Calculated properties

SnHgS2 [P-3m1, No. 164] by r²SCAN -> lattice constant a 3.658 Å, lattice constant c 9.222 Å
Ca4Ga2Al [R-3m, No. 166] by r²SCAN -> lattice constant a 5.161 Å, lattice constant c 25.34 Å, density 2.784 g/cm³, mean distance to the nearest neighbour 3.149 Å, shortest distance between two atoms 3.113 Å
CrAl [Fd-3m, No. 227] by r²SCAN -> lattice constant a 6.038 Å
Ba3MgO [Pm-3m, No. 221] by r²SCAN -> lattice constant a 5.590 Å
skippenite (Bi2Se2Te) [R-3m, No. 166], Cl_Se, 1 out of 14 by r2SCAN+D3(BJ) -> lattice constant a 4.270 Å, lattice constant c 29.64 Å, mean distance from the doped site to its 3 nearest neighbours 2.971 Å, change in volume per atom 0.535 %
W9Mo2Si16 [C2, No. 5], middle dopant–dopant configuration by r²SCAN -> lattice constant a 14.00 Å, lattice constant b 8.089 Å, lattice constant c 8.118 Å, shortest distance between the two Mo atoms 2.836 Å
CaFeSbO5 [C2/c, No. 15], Mn_Fe, 1 out of 4 by HSE -> lattice constant a 6.661 Å, lattice constant b 9.229 Å, lattice constant c 7.364 Å, mean distance from the doped site to its 4 nearest neighbours 1.860 Å, change in volume per atom -0.901 %
MnGe2 [I4/mcm, No. 140] by GGA-PBEsol -> lattice constant a 5.852 Å, lattice constant c 4.938 Å
Pb2AsI [R3m, No. 160], Sn_As, 1 out of 7 by r²SCAN -> lattice constant a 4.390 Å, lattice constant c 24.67 Å, mean distance from the doped site to its 6 nearest neighbours 3.088 Å, change in volume per atom 1.124 %
Co2HfSi2 [I4/mmm, No. 139], Ge_Co, 1 out of 10 by r²SCAN -> lattice constant a 3.699 Å, lattice constant c 9.711 Å, mean distance from the doped site to its 4 nearest neighbours 2.389 Å, change in volume per atom 1.675 %
Ra2LaMoO6 [I4/mmm], N substituting for O, 1 in 18 by r²SCAN -> lattice constant a 6.169 Å, lattice constant c 8.680 Å, mean distance from the doped site to its nearest neighbour 1.759 Å, change in volume per atom 0.575 %
thortveitite-type scandium pyrogermanate [C2/m, No. 12], C_Ge, 1 out of 6 by HSE -> lattice constant a 6.480 Å, lattice constant b 8.627 Å, lattice constant c 4.797 Å, mean distance from the doped site to its 4 nearest neighbours 1.410 Å, change in volume per atom -4.412 %
Fe5Co [P4/mmm], Cu substituting for Co, 1 in 4 by GGA-PBEsol -> lattice constant a 2.800 Å, lattice constant c 8.421 Å, mean distance from the doped site to its 8 nearest neighbours 2.439 Å, change in volume per atom 0.075 %
Y2Sc3InN6 [Pmmm] by r²SCAN -> lattice constant a 3.300 Å, lattice constant b 4.667 Å, lattice constant c 9.921 Å
CrCo2Ni9 [P4/mmm] by GGA-PBEsol -> lattice constant a 3.469 Å, lattice constant c 10.45 Å
Al7P2As5 [I-4m2, No. 119], Be_Al (site 2 of 4), 1 out of 14 by r²SCAN -> lattice constant a 3.949 Å, lattice constant c 39.14 Å, mean distance from the doped site to its 4 nearest neighbours 2.267 Å, change in volume per atom -1.752 %
RhAuSn2 [P-3m1, No. 164], Fe_Rh, 1 out of 9 by r²SCAN -> lattice constant a 4.170 Å, lattice constant c 5.490 Å, mean distance from the doped site to its 8 nearest neighbours 2.703 Å, change in volume per atom 0.048 %
nickel selenide [P-3m1, No. 164] by r2SCAN+rVV10 -> lattice constant a 3.726 Å, lattice constant c 6.135 Å, density 6.199 g/cm³, mean distance to the nearest neighbour 2.304 Å, mean spacing of the layers 6.135 Å; vs experiment: NiSe (mäkinenite (γ), R3m): density 7.22 g/cm³ (calculated from X-ray cell)
Sr4As2Te [I4_1/amd, No. 141], Se_As, 1 out of 8 by r²SCAN -> lattice constant a 9.352 Å, lattice constant c 13.29 Å, mean distance from the doped site to its 6 nearest neighbours 3.166 Å, change in volume per atom -0.347 %
Ba2RhCu2 [R-3m], Fe substituting for Cu, 1 in 14 by r²SCAN -> lattice constant a 4.334 Å, lattice constant c 28.25 Å, mean distance from the doped site to its 10 nearest neighbours 2.834 Å, change in volume per atom -0.581 %
AgBrCl [Cm, No. 8] by r2SCAN+D3(BJ) -> lattice constant a 7.333 Å, lattice constant b 3.650 Å, lattice constant c 6.738 Å, density 4.822 g/cm³, mean distance to the nearest neighbour 2.514 Å, β of the conventional cell 121.5 °
AgAuGa2Se4 [I-4, No. 82], Cd_Ag, 1 out of 5 by r²SCAN -> lattice constant a 5.969 Å, lattice constant c 11.24 Å, mean distance from the doped site to its 4 nearest neighbours 2.677 Å, change in volume per atom 1.422 %
BaPtZn [P6_3/mmc, No. 194], Sr_Ba, 1 out of 8 by r²SCAN -> lattice constant a 4.419 Å, lattice constant c 9.137 Å, mean distance from the doped site to its 12 nearest neighbours 3.393 Å, change in volume per atom -1.209 %
CaSc4Se5 [C2/m] by GGA-PBEsol -> lattice constant a 12.86 Å, lattice constant b 3.866 Å, lattice constant c 9.488 Å
Mg3Ag4Al [R-3m] by r²SCAN -> lattice constant a 4.612 Å, lattice constant c 22.66 Å
Gd2Ti2O7 [Fd-3m], P substituting for O (next to 4 Gd), 1 in 28 by GGA-PBEsol -> lattice constant a 10.36 Å, mean distance from the doped site to its 4 nearest neighbours 2.614 Å, change in volume per atom 6.898 %
Pd4Ag [C2/m, No. 12] by r²SCAN -> lattice constant a 4.837 Å, lattice constant b 13.95 Å, lattice constant c 2.778 Å
Sc6ZnGeN8 [P-42m], P substituting for N (next to 1 Ge and 3 Sc), 1 in 16 by HSE -> lattice constant a 4.906 Å, lattice constant c 9.421 Å, mean distance from the doped site to its 4 nearest neighbours 2.403 Å, change in volume per atom 3.528 %
BaRhIrSn2 [I-4m2, No. 119], Sr_Ba, 1 out of 5 by r²SCAN -> lattice constant a 4.477 Å, lattice constant c 11.90 Å, mean distance from the doped site to its 16 nearest neighbours 3.634 Å, change in volume per atom -1.485 %
Ir3Cu [P4/mmm, No. 123], Rh_Ir (next to 12 Ir), 4.17% Rh substitution by r²SCAN -> lattice constant a 2.715 Å, lattice constant c 7.378 Å, mean distance from the doped site to its 12 nearest neighbours 2.691 Å, change in volume per atom -0.119 %
YAg8Al4 [C2/m, No. 12], In_Al, 1 out of 8 by GGA-PBEsol -> lattice constant a 10.66 Å, lattice constant b 9.204 Å, lattice constant c 5.345 Å, mean distance from the doped site to its 10 nearest neighbours 2.792 Å, change in volume per atom 1.745 %
Ba2GaSn6 [Fm-3m], Ge substituting for Ga, 1 in 4 by r²SCAN -> lattice constant a 10.39 Å